Crystal & System & Functional & Remark & Electric quadrupole coupling constant C_Q of the O-17 nucleus [MHz] \\
\hline
low-density a-InGaZnO$_4$ model with ρ = 5.53 g·cm⁻³ & O atom (bonded to 2 In and 1 Ga at 1.86 to 2.14 Å), quenched, defect-free, sample ID 6 & LAK on r2SCAN geometries & such values missed their lab check; a learned potential made the glass & 4.54 \\